Computed values

formula; case; theory; remark; a-axis Born effective charge averaged over the Hf atoms [e]; mean Born effective charge Z*bb of Hf [e]; Born effective charge along c averaged over all Hf ions [e]; a-axis Born effective charge averaged over the O atoms [e]; mean Born effective charge Z*bb of O [e]; Born effective charge along c averaged over all O ions [e]
SrHfO3 (perovskite, 8 f.u. cell, 1 Cd in place of Sr); relaxed to zero stress, P-4m2 symmetry, referred to the pseudocubic cell with a ≤ b ≤ c; PBEsol on r2SCAN+rVV10 geometries; not checked against measurements; 5.66; 5.66; 5.81; -2.71; -2.71; -2.81